the reaction ZrF2* → ZrF* + F* on Al-terminated D023-ZrAl3(110) was studied in harmonic transition-state theory on optB88-vdW//rev-vdW-DF2 (remark: the same calculation in rev-vdW-DF2 missed its lab check on barriers; the saddle has no imaginary mode on a rigid slab), where its log10 k_fwd (s⁻¹) at 200 °C equals 3.7, its log10 k_fwd (s⁻¹) at 300 °C equals 5.3, its log10 k_fwd (s⁻¹) at 400 °C equals 6.4 and its log10(k_rev/s⁻¹) at 300 °C, per site at unit coverages equals 6.6.